Q: What does r2SCAN give for RbTl$_4$F$_{12}$ (Im$\bar{3}$m, no. 229)?
A: The L* is 4, the CIELAB a* is 21, the CIELAB b* (+ yellow, − blue) is -14 and the CIELAB chroma C* is 25.